Q: What does r2SCAN meta-GGA give for NaAl(CO₃)₂ [R-3]?
A: The formation enthalpy is -2.09 eV atom⁻¹.

Q: What does r2SCAN+U+rVV10 fit to orders, Monte Carlo give for Rb₂MnICl₃ [I4mm]?
A: The Néel temperature from energy mapping is 37 K.

Task: estimate the DFT (PBE) result for Sc₂Zn₃Al [R-3m].
Answer: formation enthalpy -0.40 eV atom⁻¹

Task: estimate the r2SCAN+rVV10 result for Cs₂SnSe₃ [C2/m].
Answer: mass per unit volume 4.38 g/cm³, energy relative to competing phases -29 meV atom⁻¹ and atomisation energy per atom 3.30 eV atom⁻¹